DFT results

formula; space group; functional; result
orthorhombic MgNiSb; Pnma; DFT-r2SCAN; "absorptive part of the interband relative permittivity at 3 eV 12; absorptive part of the interband relative permittivity at 5 eV 9.8"
monoclinic NaMo2O2(PO4)(P2O7); P21/c; r2SCAN+U; "Curie temperature 4.8 K; magnetic transition temperature (MFA) 18 K; asymptotic Curie temperature -19 K; energy span of the magnon dispersion 8.6 meV"
monoclinic Ca6Ag2N; P21/c; DFT-r2SCAN; "11 component of the elastic stiffness tensor in Voigt notation 54.0 GPa; 12 component of the elastic stiffness tensor in Voigt notation 23.0 GPa; 13 component of the elastic stiffness tensor in Voigt notation 23.9 GPa; 22 component of the elastic stiffness tensor in Voigt notation 38.5 GPa; 23 component of the elastic stiffness tensor in Voigt notation 26.0 GPa; 33 component of the elastic stiffness tensor in Voigt notation 45.2 GPa"
trigonal K3Cu2PdBr9; P-3m1; r2SCAN+U+rVV10; "absorptive part of the interband relative permittivity at 0.5 eV 23; absorptive part of the interband relative permittivity at 0.75 eV 23; absorptive part of the interband relative permittivity at 1 eV 13; absorptive part of the interband relative permittivity at 1.25 eV 8.7; absorptive part of the interband relative permittivity at 1.5 eV 6.1; absorptive part of the interband relative permittivity at 2 eV 2.9"
rhombohedral thallium indium sulfide; R-3m; DFT-r2SCAN; "average volume of thallium atoms by Bader partitioning 28.8 Å³; average volume of indium atoms by Bader partitioning 15.4 Å³; average volume of sulfur atoms by Bader partitioning 26.4 Å³"
tetragonal Sc2PtGa2; P4/mbm; DFT-r2SCAN; mean imaginary dielectric constant ε₂ due to interband transitions at wavelengths of 800 to 2500 nm 27
rhombohedral BaNiIrGa; R3m; DFT-r2SCAN; "number of electrons in occupied 4s states per Ga atom 1.4; EF-referenced center of mass of the occupied Ga 4s partial DOS -7.02 eV; number of electrons in occupied 4p states per Ga atom 2.6; EF-referenced center of mass of the occupied Ga 4p partial DOS -3.25 eV"
TiPt; Pnma; DFT-r2SCAN; bulk modulus 187 GPa
orthorhombic VMo; Cmmm; DFT-r2SCAN; "bare Drude plasma energy 7.37 eV; minimum unscreened plasma energy over polarizations 6.93 eV; lowest volume plasmon energy Ep 10.93 eV; quasi-static Q_LSPR (−ε1/ε2) at 633 nm 0.11; solar absorptance αs (opaque) 34 %; visible light transmission (VLT) through a 10 nm film 15 %"
monoclinic SrPdIn; C2/m; DFT-r2SCAN; "Sr-4d N(EF) per eV per Sr atom 0.35; Pd-4d N(EF) per eV per Pd atom 0.21; In-5s N(EF) per eV per In atom 0.064; In-5p N(EF) per eV per In atom 0.64"
C30H28Cu2N6O12; P-1; r2SCAN+rVV10; "number of electrons in occupied 2p states per C atom 2.6; occupied C 2p band center relative to the valence band maximum -5.61 eV; number of electrons in occupied 2p states per O atom 4.8; occupied O 2p band center relative to the valence band maximum -3.86 eV"
rhombohedral Eu6SeO12; R-3; r2SCAN shifted to the HSE06 gap; "long-wavelength refractive index 2.09; ε∞ 4.37; index of refraction n for 589 nm light 2.19; static electronic birefringence 0.102; optical birefringence at 589 nm 0.121; Abbe number 12"